According to MGGAC, Ga5NiPdSr (space group Imm2) (+6.75% shear strain between [100] and [001]) has an average DOS within approximately ±0.2 eV of the Fermi level of 0.282 states/eV per atom.

At the LDA+SOC level, Al3CePt2 (space group P6/mmm) shows an average DOS within approximately ±0.2 eV of the Fermi level of 1.214 states/eV per atom.

According to DFT-PBEsol, Pt3ReSi4Y2 (space group P-4m2) (+4.5% biaxial strain in the (001) plane) has an average DOS within approximately ±0.2 eV of the Fermi level of 0.405 states/eV per atom, an E(ε) − E(0) of 51.41 meV per atom and an average in-plane stress (tensile positive) of 10.48 GPa.

At the HISS+SOC level, Ti5Zn3 (space group Cmmm) shows an average DOS within approximately ±0.2 eV of the Fermi level of 0.534 states/eV per atom.

At the WC level, AuSn (space group P21/m) shows an average DOS within approximately ±0.2 eV of the Fermi level of 0.406 states/eV per atom and an average Fermi velocity of 9.597 10⁵ m/s.

At the WC level, CuGa3La (space group I4mm) shows an average DOS within approximately ±0.2 eV of the Fermi level of 0.313 states/eV per atom.

At the DFT-PBEsol level, InPd (space group Pm-3m) (+3.6% biaxial strain in the (110) plane) shows an average DOS within approximately ±0.2 eV of the Fermi level of 0.363 states/eV per atom, an E(ε) − E(0) of 20.70 meV per atom and an average in-plane stress (tensile positive) of 5.044 GPa.

At the HISS level, Cr4Mg2CAs (space group P-3m1) shows an average DOS within approximately ±0.2 eV of the Fermi level of 0.285 states/eV per atom, a spin polarization around the Fermi energy of -1.09 % and a largest on-site spin moment of 4.210 μB.

At the DFT-r2SCAN level, HgPt2Sn4 (space group R-3m) shows an average DOS within approximately ±0.2 eV of the Fermi level of 0.328 states/eV per atom.

At the DFT-r2SCAN level, Hf2RhV3 (space group R-3m) (-1% biaxial strain in the (0001) plane) shows an average DOS within approximately ±0.2 eV of the Fermi level of 0.590 states/eV per atom, an E(ε) − E(0) of 2.543 meV per atom and an average in-plane stress (tensile positive) of -2.501 GPa.

According to DFT-HSE06, GeTi (space group Cmmm) has an average DOS within approximately ±0.2 eV of the Fermi level of 0.325 states/eV per atom and an average Fermi velocity of 4.859 10⁵ m/s.

According to MS-B86bl, Al2Mo (space group I4/mmm) has an average DOS within approximately ±0.2 eV of the Fermi level of 0.907 states/eV per atom and an average Fermi velocity of 3.092 10⁵ m/s.